Simulation summary

Zr3SnSi4S2O14 (Pm)
functional: LDA
volume: 12.1 Å³/atom

MoWCa2O8 (C2, #5)
functional: PBE
lattice constant a: 7.485 Å
lattice constant b: 11.53 Å
lattice constant c: 5.292 Å